DFT results

orthorhombic BaDyCuTe3 (No. 63); r2SCAN+rVV10; bulk modulus B 43 GPa
orthorhombic MnFe5 (No. 38), (113) facet; r2SCAN meta-GGA; specific surface energy 1.98 J/m²
orthorhombic Ta3N5 (No. 63); HSE06 hybrid DFT; calculated direct band gap 2.49 eV; bandgap calculated with spin–orbit coupling (SOC) 2.28 eV; ρ_calc 10.00 g/cm^3; energy above the convex hull of competing phases -94 meV atom⁻¹; vs measured: density 9.85 g/cm³
monoclinic Sc8C2N3 (No. 12); r2SCAN meta-GGA; average volume per atom 15.1 A^3/atom
rhombohedral Mn2FeTaO6 (No. 146); r2SCAN+U (remark: without scattering by spins); κ_ph,a (300 K, r2SCAN+U BTE) 5.58 W/(m·K); lattice thermal conductivity along the b axis at 300 K (BTE, r2SCAN+U) 5.58 W/(m·K); lattice thermal conductivity along the c axis at 300 K (BTE, r2SCAN+U) 5.50 W/(m·K); maximum directional κ_L at 300 K from the r2SCAN+U phonon Boltzmann transport equation 5.58 W/(m·K); r2SCAN+U BTE mean phonon thermal conductivity at 300 K neglecting phonon-isotope scattering 5.55 W/(m·K)
triclinic Sr3Ga4O9 (No. 2); perturbation theory (r2SCAN); electronic dielectric constant supplied to AMSET 3.1
orthorhombic Y7In3N2 (No. 65); r2SCAN, harmonic; highest phonon frequency calculated with r2SCAN 499 cm⁻¹; min. cell-doubling phonon freq. (r2SCAN, imaginary as negative) 28 cm⁻¹; band-edge frequency ratio f_upper/f_lower of the first phononic bandgap calculated with r2SCAN (1 if no gap exists) 1.3; C_V per unit volume at 298 K (r²SCAN, harmonic) 1.656 MJ/(m³·K)
orthorhombic ordered Ga0.5Al0.5Br2 (No. 52); HSE06 hybrid DFT; average volume per atom 37.1 A^3/atom
tetragonal MnBe3 (No. 123), (211) facet; r2SCAN meta-GGA; specific surface energy 2.73 J/m²
orthorhombic CaPbTi2O6 (No. 38); G0W0 from r2SCAN (with r2SCAN's spin-orbit coupling added); calculated smallest direct gap from G0W0 with spin-orbit coupling 4.29 eV; calculated difference between the direct and fundamental band gaps (G0W0+SOC) 0.01 eV
trigonal BaSb2O6 (No. 162), temperature: 300; Boltzmann equation in the hybrid HSE06; average lattice thermal conductivity at 300 K from the Boltzmann transport equation (HSE06) 8.46 W/(m·K); lowest principal lattice thermal conductivity (LTC) at 300 K from an HSE06 phonon BTE calculation 3.77 W/(m·K); max-to-min anisotropy ratio of the phonon thermal conductivity at 300 K from HSE06 BTE calculations 2.86; mode-averaged relative phonon linewidth ⟨Γ/ω⟩ (HSE06 + BTE, 300 K) 0.89 %; proportion of lattice thermal conductivity due to interband phonon tunnelling at 300 K (Boltzmann transport, HSE06) 2.16 %
orthorhombic MgInCrS4 (No. 74); r2SCAN meta-GGA; magnetic moment 0.00 μB per atom